## Be2Ge2P3As [C2]
DD-r2SCANH results
theoretical band gap: 1.5 eV

## orthorhombic Sb$_{2}$OSe$_{2}$ [Cmc2$_{1}$]
vdW-DF2 results
hole mass (harmonic mean over directions): 0.702 m_e

## rhombohedral MgLa$_{2}$HfO$_{6}$ [R3]
PBEsol results
hole mass (harmonic mean over directions): 1.101 m_e
shear modulus (Hill average): 58.34 GPa
Young's modulus (Hill average): 149.3 GPa
elastic constant C11: 243.7 GPa
elastic constant C12: 143.7 GPa

## cubic KLiTa$_{2}$O$_{6}$ [Fm$\bar{3}$m]
optPBE-vdW results
shear modulus (Hill average): 114.9 GPa
Young's modulus (Hill average): 287.6 GPa
highest zone-centre vibration of the computed cell: 930.1 cm⁻¹
Poisson's ratio (Hill average): 0.252
longitudinal speed of sound in a polycrystal: 7.281 km/s
transverse speed of sound in a polycrystal: 4.193 km/s

## Y6BiO12 [R-3]
r2SCAN results
remark: without LO-TO splitting
top optical phonon: 629 cm⁻¹

## trigonal SrZn$_{2}$F$_{6}$ [P$\bar{3}$1m]
DD-RSH-CAM results
theoretical band gap: 11.8 eV

## Hf2ZrN2 [R-3m]
PET-MAD-S 1.6 (machine-learned potential) results
lowest optical phonon at the zone centre (negative if imaginary): 91.60 cm⁻¹

## triclinic ordered CaAs$_{0.25}$P$_{2.75}$ [P1], (100) plane strained biaxially by +2%, remaining dimensions unchanged
PBEsol results
remark: without LO-TO splitting
top optical phonon: 448 cm⁻¹

## rhombohedral ordered MgS$_{0.5}$Te$_{0.5}$ [R3m], +3% equibiaxial strain in (0001)
HSE06 results
theoretical band gap: 2.4 eV

## tetragonal Cu$_{4}$As [I4/m]
SOGGA results
density of states within about 0.2 eV of the Fermi level: 0.295 states/eV per atom

## hexagonal NbIrZn [P$\bar{6}$m2]
PET-MAD-S 1.6 (machine-learned potential) results
energy of formation: -0.4 eV per atom

## BaIn2Ga2 [I4/mmm]
r2SCAN results
volume: 26 Å³ per atom